First-principles data

Compound  System  Method  Remark  Result
unsupported (101) nanosheet comprising 8 cationic layers of orthorhombic Pca21-HfO2  polar axis c, with 1 × (3 O replaced by 2 N) on each face per 36 Å² cell, faces named by its polarization as cut  r²SCAN+rVV10  not checked against measurements; the film left that phase as it relaxed, and what it became depends on the search  average metal–oxygen bond distance for O bonded to 3 cations at the negatively poled surface 2.13 Å; average partial charge (Bader) of O with cation coordination number 3 at the negative polar surface -1.33 e
freestanding (0001)-oriented film of wurtzite ZnO (P63mc, 3 cation layers thick)  2×2 cell, with 1 × (O²⁻ added on the positive face and O²⁻ taken off on the negative face) per 36 Å² cell  r²SCAN+rVV10  not checked against measurements  average metal–oxygen bond distance for O bonded to 3 cations at the negatively poled surface 1.88 Å; average partial charge (Bader) of O with cation coordination number 3 at the negative polar surface -1.20 e
a free-standing (100) film of 8 cation layers cut from anatase (I41/amd) TiO2  2×1 cell, with 4 HF taken up on each face per 72 Å² cell  r²SCAN+rVV10  not checked against measurements  mean d(M–O_3c) at the surface 1.95 Å; average q_Bader of surface O bound to 3 cations -1.18 e; average M–OH bond length for surface OH coordinated to 2 cations 2.00 Å; average Bader charge on surface OH groups coordinated to 2 metal atoms -0.60 e; average bond length of surface H2O bonded to 1 metal atom 2.16 Å; average net charge from Bader analysis of surface H2O coordinated to 1 metal center 0.07 e
freestanding Hf0.5Zr0.5O2 membrane with (110) faces and 8 cation layers, derived from the monoclinic P21/c polymorph  Hf and Zr in alternate planes, with 1 H2O taken up on each face per 38 Å² cell  r²SCAN+rVV10  not checked against measurements; sensitive to the arrangement of H  mean cation–O bond length for 3-coordinate O on the lower-vacuum-level side 2.10 Å; average Bader charge of 3-fold cation-coordinated oxygen at the lower-vacuum-level surface -1.30 e; average bond length of OH bonded to 1 cation on the surface with the lower vacuum level 2.04 Å; average Bader charge of OH bonded to 1 cation on the surface with the lower vacuum level -0.68 e; mean bond distance of OH bridging 2 cations on the side with the lower vacuum level 2.14 Å; average Bader charge q(OH) at sites with 2 nearest-neighbour cations on the face of lower vacuum level -0.69 e
T-phase (P42/nmc) ZrO2 (101) film with 8 layers of metal ions and vacuum on both sides  indexed on a 3.6 × 3.6 × 5.2 Å cell, with 4 H2O taken up on each face per 45 Å² cell  r²SCAN+rVV10  not checked against measurements  mean d(M–O_3c) at the surface 2.09 Å; average q_Bader of surface O bound to 3 cations -1.29 e; mean d(M–O_4c) at the surface 2.25 Å; average q_Bader of surface O bound to 4 cations -1.33 e; average bond length of surface OH bonded to 1 metal atom 2.13 Å; average net charge from Bader analysis of surface OH coordinated to 1 metal center -0.71 e
a free-standing (0001) film of 2 cation layers cut from wurtzite (P63mc) AlN  2×2 cell, with 3 × (OH⁻ added on the positive face and H⁺ added on the negative face) per 33 Å² cell, faces named by its polarization as cut  r²SCAN+rVV10  not checked against measurements; the film left that phase as it relaxed, and what it became depends on the search; the phase may yet survive in DFT  average bond length of 3-fold coordinated O at the positive polar surface 1.89 Å; mean net Bader charge of O coordinated to 3 metal atoms at the positive polar face -1.69 e
a free-standing (0001) film of 8 cation layers cut from α (corundum, R-3c) Ga2O3  indexed on a 5.0 × 5.0 × 13.4 Å cell, bare  r²SCAN+rVV10  not checked against measurements  mean d(M–O_3c) at the surface 1.89 Å; average q_Bader of surface O bound to 3 cations -1.26 e
free-standing α-Al2O3(01-12) thin film (corundum, R-3c, 6 cation layers)  indexed on a 4.8 × 4.8 × 13.0 Å cell, bare  r²SCAN+rVV10  not checked against measurements  mean d(M–O_3c) at the surface 1.84 Å; average q_Bader of surface O bound to 3 cations -1.65 e; mean d(M–O_4c) at the surface 1.93 Å; average q_Bader of surface O bound to 4 cations -1.68 e